RPBE//r2SCAN+rVV10 predicts that the ligand transfer F* + TiCl4 → Cl* + TiFCl3, which hands Cl to a top Sn atom (originally bonded to 6 F; already with 2 Cl in place of as many F) on SnF₄ (001) (surface area of 1.65 nm² per cell) (remark: not checked against measurements; a state may be metastable) has a reaction energy ΔE = E(separated products) − E(separated reactants), lowest-energy surface structure found of -0.07 eV. RPBE//rev-vdW-DF2 gives the reaction SiBrCl* → SiBr* + Cl* on Mo/Si-terminated tetragonal MoSi2(110) (remark: not checked against measurements) a ΔE_rxn (species adsorbed separately) of -0.14 eV. r2SCAN+rVV10//rev-vdW-DF2 gives the reaction Al(iPr-amd)Cl* → AlCl* + iPr-amd* on Al/Cu-terminated η2-CuAl(001) (axes b < c < a) (iPr-amd: N,N'-diisopropylacetamidinate) (remark: this method puts whole depositions too far uphill) a ΔE_rxn (species adsorbed separately) of 0.59 eV. r2SCAN+rVV10//rev-vdW-DF2 predicts that N₂H₄* dissociation into NH₂NH* + H* on the Rh(211) surface at an acac coverage of 1.7 nm⁻² (1.78 nm² cell, acac: acetylacetonate) (remark: not checked against measurements; the slab's lower magnetic state isn't used) has a ΔE_rxn (species adsorbed separately) of -0.20 eV. RPBE//rev-vdW-DF2 gives the dissociation of adsorbed N₂O into adsorbed N₂ and O on CO-precovered Ir(111) (7.8 CO per nm²) (in-plane cell area 1.03 nm²) (remark: not checked against measurements; the layer rearranges into a higher form than its reference, and a lower one may exist) a ΔE_rxn (species adsorbed separately) of -2.06 eV. optB88-vdW//rev-vdW-DF2 predicts that the reaction Al(CH3CH(CH2)CH3)2* + RuF5* → Al(CH3CH(CH2)CH3)2F* + RuF4* on Al/Ru-terminated RuAl(110) (remark: this method puts whole depositions too far uphill) has a ΔE_rxn (species adsorbed separately) of -1.64 eV. r2SCAN+rVV10 gives the reaction Si-O + HCl → Si-Cl + H-O of one molecule with one Si-O bond in standard-density a-SiO₂ network prepared by the bond-switch technique (arithmetic mean across 3 typical bonds) (remark: this method missed its lab check on reaction energies; the glass is a bond-switching model; at some sites the attacked bond doesn't fully break) an energy of the product minus that of the free molecule plus the empty glass of 1.16 eV. ωB97M-V//r2SCAN+rVV10 predicts that the ligand transfer F* + Sn(acac)2 → acac* + SnF(acac), which hands acac to the added Zr atom (originally bonded to 6 F) on β-ZrF₄(100) with one additional formula unit of ZrF₄ (surface area of 1.54 nm² per cell) (remark: not checked against measurements) has a reaction energy ΔE = E(separated products) − E(separated reactants), lowest-energy surface structure found of -1.08 eV. r2SCAN+rVV10 predicts that the etch step *Mo + *OH + HCl(g) → *Mo-Cl + H2O(g) (HCl turning OH into H2O; once the site has reacted with 1 HCl) on Mo(110) covered by half a monolayer of O in threefold hollows, (2×1) ordered (surface area of 1.12 nm² per cell) (remark: not checked against measurements; other bonds change too) has a most favorable ΔEr among the sites examined, with reactants and products both at infinite separation of -0.45 eV. RPBE//rev-vdW-DF2 predicts that the reaction AlCpI* → AlI* + (Cp)* on Al/Cu-terminated θ-CuAl2(101) (remark: this method puts whole depositions too far uphill) has a ΔE_rxn (species adsorbed separately) of -0.15 eV. PBE0-D3(BJ) on r2SCAN+rVV10 geometries gives the reaction Si-O + HCl → Si-Cl + H-O of one molecule with one Si-O bond in glassy SiO_x at x = 1.5 (Si₄₄O₆₆ structural model) (one bond chosen for product stability, 1.63 Å long, coordination 4 O at the attacked Si and 2 Si at the leaving O, angle at that O 153°) (remark: the same calculation in r2SCAN+rVV10 missed its lab check on reaction energies; the glass is a bond-switching model) an energy of the product minus that of the free molecule plus the empty glass of -0.21 eV. r2SCAN+rVV10//rev-vdW-DF2 predicts that the reaction Al(CH3CH(CH2)CH3)2* + Ni(tmeda)Cl2* → Al(CH3CH(CH2)CH3)2Cl* + Ni(tmeda)Cl* on Al-terminated Ni2Al3(10-11) (tmeda: tetramethylethylenediamine) (remark: this method puts whole depositions too far uphill) has a ΔE_rxn (species adsorbed separately) of -0.35 eV.